Computed values

| formula | system | method | configuration coordinate displacement ΔQ for the -2/-3 transition [amu^½ Å] | maximum ionic displacement between the -2 and -3 charge states [Å] |
|---|---|---|---|---|
| baddeleyite-type hafnium(IV) oxide | silver on the hafnium site, M_tot = 1 μ_B at q = -2, M_tot = 0 μ_B at q = -3 | DD-r²SCAN | 4.51 | 0.39 |